{"formula": "Ag2Cu2ZnCd", "sg": "Imm2", "xc": "GGA-PBE", "remark": "doubtful: it includes the strain energy of another functional's geometry", "formation energy referenced to the Imma phases of AgCuCd and AgCuZn [meV/atom]": 0.606}